DFT results

With r2SCAN, we obtain for the 193Ir nuclear gamma resonance (NGR) spectrum of Ir2ZrAl [P4/mmm] a quadrupole splitting ΔEQ of Ir of -0.68 mm/s, a Vzz(Ir) of -4.39 ×10²¹ V/m² and a (Vxx − Vyy)/Vzz at the Ir site of 0.00.

With r2SCAN, we obtain for the 193Ir nuclear gamma resonance (NGR) spectrum of Ba2IrO4 [P2_1/c] a quadrupole splitting ΔEQ of Ir of 6.48 mm/s, a Vzz(Ir) of 41.9 ×10²¹ V/m² and a (Vxx − Vyy)/Vzz at the Ir site of 0.12.

Calculations on the 193Ir nuclear gamma resonance (NGR) spectrum of HfZrTiIr [Imm2] with r2SCAN yield a quadrupole splitting ΔEQ of Ir of 3.17 mm/s, a Vzz(Ir) of 20.5 ×10²¹ V/m² and a (Vxx − Vyy)/Vzz at the Ir site of 0.07.

Calculations on the 193Ir nuclear gamma resonance (NGR) spectrum of CaIr2Zn4 [I4/mmm] with r2SCAN yield a quadrupole splitting ΔEQ of Ir of -4.98 mm/s, a Vzz(Ir) of -32.3 ×10²¹ V/m² and a (Vxx − Vyy)/Vzz at the Ir site of 0.00.

With r2SCAN, we obtain for the 197Au nuclear gamma resonance (NGR) spectrum of MgPdAu2 [P4/mmm] a quadrupole splitting ΔEQ of Au of -1.48 mm/s, a Vzz(Au) of -13.0 ×10²¹ V/m² and a (Vxx − Vyy)/Vzz at the Au site of 0.67.

Calculations on the 197Au Mössbauer spectrum of AuAlTe2 [P-1] with r2SCAN+rVV10 yield a quadrupole splitting ΔEQ of Au of -0.22 mm/s, a Vzz(Au) of -2.06 ×10²¹ V/m² and a (Vxx − Vyy)/Vzz at the Au site of 0.39.

Calculations on the 197Au nuclear gamma resonance (NGR) spectrum of Y3Mg3Au2Zn [P-62m] with r2SCAN yield a quadrupole splitting ΔEQ of Au of 1.95 mm/s, a Vzz(Au) of 18.4 ×10²¹ V/m² and a (Vxx − Vyy)/Vzz at the Au site of 0.00.

Calculations on the 197Au nuclear gamma resonance (NGR) spectrum of MgAu2F12 [C2/c] with r2SCAN yield a quadrupole splitting ΔEQ of Au of -0.33 mm/s, a Vzz(Au) of -3.03 ×10²¹ V/m² and a (Vxx − Vyy)/Vzz at the Au site of 0.29.

With r2SCAN, we obtain for the 193Ir nuclear gamma resonance (NGR) spectrum of NiRh2Ir [I4/mmm] a quadrupole splitting ΔEQ of Ir of -0.56 mm/s, a Vzz(Ir) of -3.61 ×10²¹ V/m² and a (Vxx − Vyy)/Vzz at the Ir site of 0.03.

With r2SCAN, we obtain for the 197Au nuclear gamma resonance (NGR) spectrum of Pd5AuGa6 [Cmmm] a quadrupole splitting ΔEQ of Au of 0.25 mm/s, a Vzz(Au) of 2.29 ×10²¹ V/m² and a (Vxx − Vyy)/Vzz at the Au site of 0.39.

With r2SCAN+rVV10, we obtain for the 197Au Mössbauer spectrum of Rb5AuOBr2 [Cmcm] a quadrupole splitting ΔEQ of Au of -0.74 mm/s, a Vzz(Au) of -6.97 ×10²¹ V/m² and a (Vxx − Vyy)/Vzz at the Au site of 0.19.

Calculations on the 197Au Mössbauer spectrum of AuIn [Cmcm] with r2SCAN yield a quadrupole splitting ΔEQ of Au of 1.56 mm/s, a Vzz(Au) of 14.7 ×10²¹ V/m² and a (Vxx − Vyy)/Vzz at the Au site of 0.04.

With r2SCAN, we obtain for the 193Ir nuclear gamma resonance (NGR) spectrum of MgIr2Si [Cmcm] a quadrupole splitting ΔEQ of Ir of 0.71 mm/s, a Vzz(Ir) of 4.24 ×10²¹ V/m² and a (Vxx − Vyy)/Vzz at the Ir site of 0.72.

With r2SCAN, we obtain for the 197Au Mössbauer spectrum of Mg5Pd4Au [P4/mmm] a quadrupole splitting ΔEQ of Au of 0.24 mm/s, a Vzz(Au) of 2.25 ×10²¹ V/m² and a (Vxx − Vyy)/Vzz at the Au site of 0.00.

Calculations on the 193Ir nuclear gamma resonance (NGR) spectrum of Sr2CaIrO6 [Fm-3m] with r2SCAN yield a quadrupole splitting ΔEQ of Ir of -0.04 mm/s, a Vzz(Ir) of -0.26 ×10²¹ V/m² and a (Vxx − Vyy)/Vzz at the Ir site of 0.00.

With r2SCAN, we obtain for the 197Au nuclear gamma resonance (NGR) spectrum of Ni2AuGa [P4/mmm] a quadrupole splitting ΔEQ of Au of -1.76 mm/s, a Vzz(Au) of -16.6 ×10²¹ V/m² and a (Vxx − Vyy)/Vzz at the Au site of 0.00.

With r2SCAN, we obtain for the 197Au Mössbauer spectrum of Eu7Au3 [P63mc] a quadrupole splitting ΔEQ of Au of 1.43 mm/s, a Vzz(Au) of 13.5 ×10²¹ V/m² and a (Vxx − Vyy)/Vzz at the Au site of 0.05.

Calculations on the 193Ir nuclear gamma resonance (NGR) spectrum of ZrIrSi [P-62m] with r2SCAN yield a quadrupole splitting ΔEQ of Ir of -0.83 mm/s, a Vzz(Ir) of -5.32 ×10²¹ V/m² and a (Vxx − Vyy)/Vzz at the Ir site of 0.30.

Calculations on the 197Au nuclear gamma resonance (NGR) spectrum of KAu4In2 [I4/mcm] with r2SCAN yield a quadrupole splitting ΔEQ of Au of -2.18 mm/s, a Vzz(Au) of -18.0 ×10²¹ V/m² and a (Vxx − Vyy)/Vzz at the Au site of 0.96.

With r2SCAN, we obtain for the 197Au Mössbauer spectrum of SrAuAl3 [I4mm] a quadrupole splitting ΔEQ of Au of -0.77 mm/s, a Vzz(Au) of -7.27 ×10²¹ V/m² and a (Vxx − Vyy)/Vzz at the Au site of 0.00.

Calculations on the 193Ir nuclear gamma resonance (NGR) spectrum of CaIrF6·2H2O [P2_1/c] with r2SCAN yield a quadrupole splitting ΔEQ of Ir of -6.65 mm/s, a Vzz(Ir) of -43.1 ×10²¹ V/m² and a (Vxx − Vyy)/Vzz at the Ir site of 0.01.

Calculations on the 193Ir nuclear gamma resonance (NGR) spectrum of Ni3Ir [Pnma] with r2SCAN yield a quadrupole splitting ΔEQ of Ir of -0.35 mm/s, a Vzz(Ir) of -2.25 ×10²¹ V/m² and a (Vxx − Vyy)/Vzz at the Ir site of 0.34.

Calculations on the 197Au nuclear gamma resonance (NGR) spectrum of AuTc(PO4)2 [P-1] with r2SCAN yield a quadrupole splitting ΔEQ of Au of -2.54 mm/s, a Vzz(Au) of -22.7 ×10²¹ V/m² and a (Vxx − Vyy)/Vzz at the Au site of 0.60.

Calculations on the 197Au nuclear gamma resonance (NGR) spectrum of Ni5AuGa4 [P4/mmm] with r2SCAN yield a quadrupole splitting ΔEQ of Au of 0.25 mm/s, a Vzz(Au) of 2.37 ×10²¹ V/m² and a (Vxx − Vyy)/Vzz at the Au site of 0.00.

With r2SCAN, we obtain for the 193Ir Mössbauer spectrum of CaYIr4Ge4 [P4/mmm] a quadrupole splitting ΔEQ of Ir of 0.13 mm/s, a Vzz(Ir) of 0.84 ×10²¹ V/m² and a (Vxx − Vyy)/Vzz at the Ir site of 0.07.

Calculations on the 197Au nuclear gamma resonance (NGR) spectrum of SrAuIn [Pnma] with r2SCAN yield a quadrupole splitting ΔEQ of Au of 2.51 mm/s, a Vzz(Au) of 23.6 ×10²¹ V/m² and a (Vxx − Vyy)/Vzz at the Au site of 0.04.

Calculations on the 197Au Mössbauer spectrum of Rb2PtAuO4 [Amm2] with r2SCAN yield a quadrupole splitting ΔEQ of Au of 2.27 mm/s and a Vzz(Au) of 18.8 ×10²¹ V/m².

With r2SCAN, we obtain for the 197Au nuclear gamma resonance (NGR) spectrum of Rb2Au2Sn [C2/c] a quadrupole splitting ΔEQ of Au of 3.26 mm/s, a Vzz(Au) of 30.2 ×10²¹ V/m² and a (Vxx − Vyy)/Vzz at the Au site of 0.32.

Calculations on the 193Ir nuclear gamma resonance (NGR) spectrum of Hf2IrPt [Cmcm] with r2SCAN yield a quadrupole splitting ΔEQ of Ir of -2.37 mm/s, a Vzz(Ir) of -13.9 ×10²¹ V/m² and a (Vxx − Vyy)/Vzz at the Ir site of 0.81.

With r2SCAN, we obtain for the 193Ir nuclear gamma resonance (NGR) spectrum of TiIrPdGa [I-4m2] a quadrupole splitting ΔEQ of Ir of -1.24 mm/s, a Vzz(Ir) of -8.04 ×10²¹ V/m² and a (Vxx − Vyy)/Vzz at the Ir site of 0.00.

Calculations on the 193Ir nuclear gamma resonance (NGR) spectrum of Ni5Rh5Ir2 [C2/m] with r2SCAN yield a quadrupole splitting ΔEQ of Ir of -0.49 mm/s, a Vzz(Ir) of -3.15 ×10²¹ V/m² and a (Vxx − Vyy)/Vzz at the Ir site of 0.23.

With r2SCAN+rVV10, we obtain for the 197Au nuclear gamma resonance (NGR) spectrum of AuInSe2 [P-42_1m] a quadrupole splitting ΔEQ of Au of -5.36 mm/s, a Vzz(Au) of -49.6 ×10²¹ V/m² and a (Vxx − Vyy)/Vzz at the Au site of 0.33.